{"compound": "bare SrO-terminated tetragonal SrTiO₃(001) after adsorption of 0.8 HCl per nm²", "system": "reaction HCl(g) → HCl(surface, split or whole), in-plane supercell area: 1.21 nm2", "method": "r²SCAN+rVV10", "remark": "not checked against measurements", "mean reaction energy (from zero up to this coverage) [eV]": -2.70}
{"compound": "I adsorbed on clean InP(110), coverage 8.2 nm⁻²", "system": "reaction I(g) → I(surface), in-plane supercell area: 1.47 nm2", "method": "RPBE//r²SCAN+rVV10", "remark": "r2SCAN+rVV10 missed its lab check on metals; a rebuilt layer, which a real surface needn't reach", "mean reaction energy (from zero up to this coverage) [eV]": -1.68}
{"compound": "N adsorbed on clean Ag(111), coverage 4.6 nm⁻²", "system": "reaction N(g) → N(surface), in-plane supercell area: 0.86 nm2", "method": "rev-vdW-DF2//r²SCAN+rVV10", "remark": "r2SCAN+rVV10 missed its lab check; a rebuilt layer, which a real surface needn't reach", "mean reaction energy (from zero up to this coverage) [eV]": -2.50}
{"compound": "initially bare 4H-SiC(11-20), after adsorbing 22.4 O per nm²", "system": "reaction O(g) → O(surface), 1.07 nm² cell", "method": "r²SCAN+rVV10", "remark": "this method missed its lab check on metals; a lower structure may exist; a rebuilt layer, which a real surface needn't reach", "mean reaction energy (from zero up to this coverage) [eV]": -6.47}
{"compound": "reconstructed clean β-Si₃N₄(0001) surface after replacement of 2.7 N atoms per nm² with 3 Br each", "system": "reaction N(surface) + 3/2 Br2(g) → 3 Br(surface) + 1/2 N2(g), in-plane supercell area: 1.50 nm2", "method": "RPBE//r²SCAN+rVV10", "remark": "not checked against measurements; a rebuilt layer, which a real surface needn't reach; its edge-sharing tetrahedra may be unusually reactive", "mean reaction energy (from zero up to this coverage) [eV]": -4.17}
{"compound": "Cl adsorbed on clean In₀.₅Ga₀.₅As(110), coverage 1.4 nm⁻²", "system": "reaction Cl(g) → Cl(surface), in-plane supercell area: 1.46 nm2", "method": "RPBE//r²SCAN+rVV10", "remark": "r2SCAN+rVV10 missed its lab check on metals; a rebuilt layer, which a real surface needn't reach; the alloy is an ordered stand-in", "mean reaction energy (from zero up to this coverage) [eV]": -2.79}
{"compound": "initially bare ZrN(100), after adsorbing 14.3 Br per nm²", "system": "reaction 1/2 Br2(g) → Br(surface), 0.84 nm² cell", "method": "r²SCAN+rVV10", "remark": "not checked against measurements; a rebuilt layer, which a real surface needn't reach; its electronic state is in doubt", "mean reaction energy (from zero up to this coverage) [eV]": -2.03, "mean reaction energy (from 9.5 per nm² up to this coverage) [eV]": -1.19}
{"compound": "rearranged form of bare monoclinic ZrO2(001), after replacing 2.8 O per nm² by S", "system": "reaction O(surface) + 1/2 S2(g) → S(surface) + 1/2 O2(g), in-plane supercell area: 1.07 nm2", "method": "rev-vdW-DF2//r²SCAN+rVV10", "remark": "not checked against measurements", "mean reaction energy (from zero up to this coverage) [eV]": 1.46}
{"compound": "rearranged form of bare C54-TiSi₂(001), after adsorbing 0.6 O per nm²", "system": "reaction 1/2 O2(g) → O(surface), in-plane supercell area: 1.57 nm2", "method": "r²SCAN+rVV10", "remark": "not checked against measurements; a rebuilt layer, which a real surface needn't reach", "mean reaction energy (from zero up to this coverage) [eV]": -4.59}
{"compound": "initially clean Ge(100)-p(2×2) with buckled dimers after adsorption of 3.1 I atoms per nm²", "system": "reaction I(g) → I(surface), in-plane supercell area: 1.28 nm2", "method": "rev-vdW-DF2//r²SCAN+rVV10", "remark": "r2SCAN+rVV10 missed its lab check on metals", "mean reaction energy (from zero up to this coverage) [eV]": -2.59}
{"compound": "reconstruction of the F-bearing fluorinated (101̄0) face of hexagonal wurtzite ZnO, after HF adsorption (4.5 molecules nm⁻²)", "system": "reaction HF(g) → HF(surface, split or whole), in-plane supercell area: 1.34 nm2", "method": "RPBE//r²SCAN+rVV10", "remark": "not checked against measurements; a rebuilt layer, which a real surface needn't reach", "mean reaction energy (from zero up to this coverage) [eV]": -0.18, "mean reaction energy (from 3.0 per nm² up to this coverage) [eV]": -0.68}
{"compound": "a-SiO₂ with free OH groups (restructured, HCl uptake of 4.1 molecules nm⁻²)", "system": "reaction HCl(g) → HCl(surface, split or whole), in-plane supercell area: 1.45 nm2", "method": "rev-vdW-DF2//r²SCAN+rVV10", "remark": "not checked against measurements; a rebuilt layer, which a real surface needn't reach; its edge-sharing tetrahedra may be unusually reactive; one patch of a glass that a learned potential made", "mean reaction energy (from zero up to this coverage) [eV]": -0.89, "mean reaction energy (from 2.8 per nm² up to this coverage) [eV]": -0.32}
{"compound": "I adsorbed on clean TiN(100), coverage 8.4 nm⁻²", "system": "reaction I(g) → I(surface), in-plane supercell area: 0.71 nm2", "method": "rev-vdW-DF2//r²SCAN+rVV10", "remark": "not checked against measurements", "mean reaction energy (from zero up to this coverage) [eV]": -2.32}
{"compound": "Cl adsorbed on clean Au(100), coverage 17.8 nm⁻²", "system": "reaction HCl(g) → Cl(surface) + 1/2 H2(g), in-plane supercell area: 1.34 nm2", "method": "r²SCAN+rVV10", "remark": "this method missed its lab check; a lower structure may exist; a rebuilt layer, which a real surface needn't reach", "mean reaction energy (from zero up to this coverage) [eV]": 0.14}
{"compound": "Br adsorbed on clean Ir(100), coverage 10.2 nm⁻²", "system": "reaction Br(g) → Br(surface), in-plane supercell area: 1.18 nm2", "method": "rev-vdW-DF2//r²SCAN+rVV10", "remark": "r2SCAN+rVV10 missed its lab check", "mean reaction energy (from zero up to this coverage) [eV]": -2.69}
{"compound": "clean CoSi₂(111) (Si-Co-Si trilayer at the surface) after uptake of 16.4 Cl/nm²", "system": "reaction HCl(g) → Cl(surface) + 1/2 H2(g), in-plane supercell area: 1.10 nm2", "method": "RPBE//r²SCAN+rVV10", "remark": "not checked against measurements; a rebuilt layer, which a real surface needn't reach; r2SCAN+rVV10's magnetism here may be an artefact", "mean reaction energy (from zero up to this coverage) [eV]": -0.25}